Computed values

At the EAM (force field) level, TaTi2Ni3Al18 (C2, #5) shows a polycrystalline transverse sound velocity of 2.827 km s⁻¹ and a Debye temperature from elastic constants of 373.4 K. At the hybrid DFT (HSE06) level, RhPd8(110) (I4/mmm, #139) (d_slab = 11.6 Å) shows a work function φ of 5.08 eV.